amorphous InGaZnO4 of low density (5.24 g/cm³), O atom (neighbours Ga at 1.81 Å (which has 4 O), Zn at 1.86 Å (4 O), In at 2.07 Å (6 O)), defect-free, quenched sample 1, 1 eV broadening, energy scale calibrated to ZnO's measured peak; r2SCAN with half a core hole (remark: not checked against measurements; a learned potential made the glass); oxygen K-edge photoabsorption cross section at peak 1 of 2 1.14 Mb; oxygen K-edge photoabsorption cross section at peak 2 of 2 0.88 Mb